With r2SCAN meta-GGA, we obtain for a (11-20)-oriented surface of rhombohedral ordered ZnSe0.2Te0.8 [R3m, No. 160] (6.4 Å thick film) an electron affinity χ of 3.55 eV.
Calculations on the point defect In_Sn (site 1 of 2) in rhombohedral cadmium zinc tin oxide CdZnSn2O6 [R3, No. 146] (site fraction 1/8) with GGA-PBEsol yield a total spin moment ms of the cell of 0.995 μB and a highest spin moment of any atom of 0.079 μB.
Calculations on the neutral point defect V_Hf in monoclinic ordered Hf0.5Ti0.5Si2 [P21/m, No. 11] (24-atom supercell, referenced to the pure elements) with r2SCAN meta-GGA (remark: doubtful: it includes the strain energy of another functional's geometry) yield a defect formation enthalpy ΔHf of 3.32 eV.
Calculations on a neutral S vacancy (5-fold site) in La4MgOS6 [P63mc] (24-atom cell) with GGA-PBE yield an average outward displacement of the defect's nearest neighbors of -0.043 Å and a largest atomic shift in the host crystal of 0.415 Å.
With DFT-LDA, we obtain for a (11-20)-oriented surface of rhombohedral Ga4AlN3P2 [R3m, No. 160] (6.8 Å thick film) (remark: doubtful: it includes the strain energy of another functional's geometry) a surface energy γ of 0.79 J/m2.
With DFT-LDA, we obtain for a (11-20)-oriented surface of rhombohedral titanium aluminum oxide TiAlO3 [R3c, No. 161] (9.8 Å thick film) a density of states within about 0.2 eV of the Fermi energy of 0.448 states/eV per atom, a spin polarization near the Fermi level of 89.63 % and a highest spin moment of any atom of 0.739 μB.
Calculations on tetragonal hafnium tin oxide HfSnO4 [P-4m2, No. 115] with GW (G₀W₀@PBEsol) yield a calculated VBM–CBM gap of 3.08 eV.
With GGA-PBE, we obtain for monoclinic iron molybdenum germanide FeMoGe2 [P21, No. 4] a calculated VBM–CBM gap of 0.00 eV.
With PET-OMAD-S (machine-learned potential), we obtain for the point defect Cd_Ga (site 2 of 4) in monoclinic Ga6P5N [Cm, No. 8] (site fraction 1/18) a substitution energy of 0.65 eV.
Calculations on a sheet of WMoSSe3 [Cm] (1 layer) with DFT-LDA (remark: doubtful) yield an electron affinity χ of 4.21 eV.
With GGA-PBEsol, we obtain for a (1 0 0)-oriented surface of tetragonal intermetallic NbNiAl2 [I-4m2, No. 119] (3.8 Å thick film) (remark: doubtful) a density of states within about 0.2 eV of the Fermi energy of 0.644 states/eV per atom.
With GGA-PBE, we obtain for orthorhombic intermetallic Ni3AgZn4 [Cmmm, No. 65] (remark: doubtful: it includes the strain energy of another functional's geometry) a formation energy per atom of -0.16 eV per atom.